Simulation summary

r2SCAN with HSE06 band edges run on Y2Mo3O12 (space group Pba2), vacancy on the oxygen sublattice, 4c site (0.01, 0.37, 0.43), most favorable growth conditions for this defect (remark: further charges may be stable) finished: defect formation energy of the +2 charge state for EF at the valence band edge = -4.09 eV, defect formation energy of the +1 charge state for EF at the valence band edge = -1.19 eV, defect formation energy of the 0 charge state for EF at the valence band edge = 3.00 eV
r2SCAN run on BaBiO3 (space group Pm-3m), (100) surface, ending in half a plane of BiO2 over BaO finished: work function Φ = 4.76 eV